Computed values

| Formula | Symmetry | System | Method | ΔE_ads of undissociated N2 at the RPBE level [eV] |
|---|---|---|---|---|
| HfCoP | #62 | (2 1 0)-oriented surface | RPBE | -0.35 |